Simulation summary

| compound | case | method | remark | result |
|---|---|---|---|---|
| Y-doped wurtzite AlN with Y on 4.17% of cation sites | σ = 0, single SQS configuration, Al46Y2N48 | HSE06 | this method missed its lab check | theoretical band gap (counting any defect levels) 5.39 eV |
| strontium-doped Hf0.5Zr0.5O2, monoclinic P21/c polymorph, 3.12% cation-site substitution, 1.56% of O sites vacant as compensation | epitaxially strained to the (001) plane of the polar phase at -1% biaxial strain, in its own lowest-energy orientation, single Zr16Hf15SrO63 SQS | r²SCAN | not checked against measurements | theoretical band gap (counting any defect levels) 4.34 eV |
| silicon-doped tetragonal ZrO2 (P42/nmc) with 3.12% of cation sites taken by Si and 3.12% of O sites empty without charge compensation | σ = 0, single SQS configuration, Zr31SiO62 | HSE06 | not checked against measurements | theoretical band gap (counting any defect levels) 2.11 eV |
| rutile TiO2 with 4 Ce for Ti in 8 formula units | one quasi-random cell, stress-free, space group P1 | DD-PBE0 on r2SCAN+rVV10 geometries | not checked against measurements; the rutile cell is partly reconstructed | theoretical band gap 2.95 eV |
| ZrO2:La,F (P21/c monoclinic) with 3.12% cation-site La and 1.56% anion-site F | σ = 0, single SQS configuration, Zr31LaO63F | HSE06 on r2SCAN+rVV10 geometries | not checked against measurements | theoretical band gap (counting any defect levels) 5.25 eV |
| tetragonal P42/nmc Hf0.5Zr0.5O2 with Gd and Ta substituting 6.25% and 6.25% of the cations, respectively | σ = 0, single SQS configuration, Hf14Zr14Gd2Ta2O64 | r²SCAN | not checked against measurements; the tetragonal cell has distorted in this method; 4f levels left out | theoretical band gap (counting any defect levels) 4.48 eV |
| P42/nmc tetragonal HfO2, Zn on 9.38% of cation sites, compensating O vacancies on 4.69% of O sites | σ = 0, single SQS configuration, Hf29Zn3O61 | HSE06 | not checked against measurements; the tetragonal cell is distorted, and is tetragonal only on average | theoretical band gap (counting any defect levels) 5.74 eV |
| Pca2₁ ZrO2 | (111) film, biaxial strain ε = -1%, lowest-lying unconstrained +P to −P path found, 32 f.u. | HSE06 on r2SCAN+rVV10 geometries | - | theoretical band gap (at the transition state) 5.62 eV |